Within r2SCAN meta-GGA, O substituting for P (site 2 of 3) in Al5P3AsSb [R3m] (1 in 12) is found to have a highest spin magnetic moment among all atomic sites of 0.173 μB.

CsMnCl3 [Pm-3m] was studied in WC, where its highest spin magnetic moment among all atomic sites equals 4.248 μB.

Within r2SCAN+rVV10, CrVP2O8F2 [P-1] is found to have a highest spin magnetic moment among all atomic sites of 2.481 μB.

Within Hartree-Fock, Pb replacing K (Pb(K)) in K2AuMnBr6 [P-1] (1 of 6 replaced) (remark: doubtful: the cells may be in different spin or electronic states, so their differences needn't come from the stated change) is found to have a highest spin magnetic moment among all atomic sites of 4.705 μB.

Mo replacing W (Mo(W)) in WCrO4 [Cmmm] (1 of 4 replaced) was studied in HSE06 hybrid DFT (remark: not the ground state), where its highest spin magnetic moment among all atomic sites equals 2.638 μB.

Within PBEsol+SOC, Pt replacing Al (Pt(Al)) in chalcopyrite CuAlS2 (1 of 8 replaced) is found to have a highest spin magnetic moment among all atomic sites of 0.296 μB and a magnitude of the largest atomic orbital magnetic moment of 0.158 μB.

Within TASK, Ba3Mn2WO9 [P-3m1] is found to have a highest spin magnetic moment among all atomic sites of 3.935 μB.

Within r2SCAN meta-GGA, Eu2H3Cl [P-3m1] is found to have a highest spin magnetic moment among all atomic sites of 6.747 μB.

Within HISS, TiVO4 [P21/m] is found to have a highest spin magnetic moment among all atomic sites of 0.797 μB.

Within r2SCAN meta-GGA, Ag2PbMnCl6 [R-3] is found to have a highest spin magnetic moment among all atomic sites of 4.569 μB.

The (11-20) facet of KCrSeTe [R3m] (t_film = 5.9 Å) was studied in r2SCAN meta-GGA, where its highest spin magnetic moment among all atomic sites equals 3.370 μB.

Within DFT (PBEsol), the (11-20) facet of BaMnP2S8 [P-3] (t_film = 8.7 Å) is found to have a highest spin magnetic moment among all atomic sites of 2.486 μB.

The (001) facet of KFeCl4 [P21/c] (t_film = 4.9 Å) was studied in r2SCAN meta-GGA, where its highest spin magnetic moment among all atomic sites equals 3.891 μB.

CrZnSF5 [P1] was studied in rMS-RPBEl, where its highest spin magnetic moment among all atomic sites equals 2.863 μB.

Mn2Cr3GaS8 [R-3m] was studied in TM, where its highest spin magnetic moment among all atomic sites equals 4.058 μB.

Within r2SCAN meta-GGA, a 2D sheet of MnS2 is found to have a highest spin magnetic moment among all atomic sites of 3.124 μB.

Ba2FeNbO6 [Fm-3m] was studied in PBEsol+SOC (remark: not the ground state), where its highest spin magnetic moment among all atomic sites equals 3.968 μB and its magnitude of the largest atomic orbital magnetic moment equals 0.021 μB.

The (11-20) facet of KUF6 [R-3] (t_film = 3.8 Å) was studied in DFT (PBEsol), where its highest spin magnetic moment among all atomic sites equals 0.837 μB.

Within vdW-DF-cx, CrAlSe3 [Cmc21] is found to have a highest spin magnetic moment among all atomic sites of 2.992 μB.

UO2Br [Cmcm] was studied in rev-vdW-DF2+U, where its highest spin magnetic moment among all atomic sites equals 1.078 μB.

Si replacing O (Si(O)) (site 2 of 5) in β-MgMoO4 (1 of 32 replaced) was studied in HSE06 hybrid DFT (remark: doubtful: two programs disagree under PBEsol), where its highest spin magnetic moment among all atomic sites equals 0.431 μB.

Within N12, the (001) surface of Al2VO5 [Cmcm] (9.6 Å film) is found to have a highest spin magnetic moment among all atomic sites of 0.947 μB.

The (100) surface of Rb2NaMnF6 [I4/mmm] (5.9 Å film) was studied in r2SCAN meta-GGA, where its highest spin magnetic moment among all atomic sites equals 3.386 μB.

Within HSE06 hybrid DFT, Na2CrF4 [P21/c] is found to have a highest spin magnetic moment among all atomic sites of 3.312 μB.

Within HSE06 hybrid DFT, Nb replacing Si (Nb(Si)) in wurtzite-derived BeSiN2 (1 of 8 replaced) (remark: doubtful: two programs disagree under PBEsol) is found to have a highest spin magnetic moment among all atomic sites of 0.483 μB.

A 2D sheet of VPt3S4Se4 [Pm] (layer count 2) was studied in vdW-DF, where its highest spin magnetic moment among all atomic sites equals 1.160 μB.

Within HSE06 hybrid DFT, the (100) facet of Ruddlesden–Popper NaPrTiO4 (t_film = 3.7 Å) is found to have a highest spin magnetic moment among all atomic sites of 1.869 μB.

CsGdMnSe3 [Cmcm] was studied in DFT (PBEsol) (remark: not the ground state), where its highest spin magnetic moment among all atomic sites equals 7.019 μB.

A (100)-oriented film of Ir2CoNi (~7 Å thick, outermost Co replaced by Fe) was studied in HSE06 hybrid DFT, where its highest spin magnetic moment among all atomic sites equals 3.541 μB.

Within r2SCAN+rVV10, Ag2Cr3TaS8 [P2/m] (remark: not the ground state) is found to have a highest spin magnetic moment among all atomic sites of 2.872 μB.

orthorhombic CuGeO3 [Pmma] was studied in DFT-LDA (remark: not the ground state; doubtful: the moment doesn't fit the electron count, so bands are partly filled on this k-mesh), where its highest spin magnetic moment among all atomic sites equals 0.173 μB.

Within HSE06 hybrid DFT, the (100) facet of Nb4CrN5 [I4/m] (t_film = 6.9 Å) (remark: doubtful: the result may have an error that comes from the set-up or the analysis) is found to have a highest spin magnetic moment among all atomic sites of 2.982 μB.